DFT results

[HSE] ZnSbAs2 [Cm], on the lattice of SnSbAs2: calculated E_gap = 0.00 eV
[optB88-vdW] CSn7 [Pm, #6]: volume per atom = 30.6 Å^3/atom